formula	space group	case	theory	energy to exchange two nearby atoms [eV]
Y2GeO5	C2/c, No. 15	pair of Ge_Y and Y_Ge antisite defects, charge: 0	r2SCAN	3.34
SrRh6Sn3Sb	P-6m2, No. 187	pair of Sb_Sn and Sn_Sb antisite defects, charge: 0	r2SCAN	0.14
SrGeO3	P-1, No. 2	pair of Ge_Sr and Sr_Ge antisite defects, charge: 0	r2SCAN	4.28
monoclinic As2Se3	P21/c	As and Se on each other's sites, charge: 0	r2SCAN+rVV10	1.44